Crystal  Space group  Method  Surface energy per unit area [J/m²]
Ac<sub>2</sub>PS(10-14) surface  No. 166  r²SCAN  0.7